[the study of a defect (r²SCAN+rVV10, along one configuration coordinate)] Ag2CdSnSe2S2 in C2, no. 5, Mn_Sn center: full width at half maximum of the defect emission at 300 K = 0.16 eV
[the study of a defect (r²SCAN+rVV10, along one configuration coordinate)] α-tetraarsenic tetrasulfide, Si_As center: full width at half maximum of the defect emission at 300 K = 0.33 eV, Huang-Rhys factor of the defect = 9.8
[the study of a defect (r²SCAN+rVV10, along one configuration coordinate)] germanium diselenide (GeSe2) in Fdd2, no. 43, Mn_Ge center: full width at half maximum of the defect emission at 300 K = 0.28 eV, Huang-Rhys factor of the defect = 10.9
[the study of a defect (r²SCAN+rVV10, along one configuration coordinate)] Ag2HgGeSe2S2 in C2, no. 5, Pb_Se center: full width at half maximum of the defect emission at 300 K = 0.30 eV, Huang-Rhys factor of the defect = 38.0